HSE06 run on LuHO in P4/nmm finished: atomic volume = 12.9 Å3/atom
r2SCAN+rVV10 run on Pt₃KCsSe₄ in Cmme, orthorhombic finished: atomic volume = 26.9 Å3/atom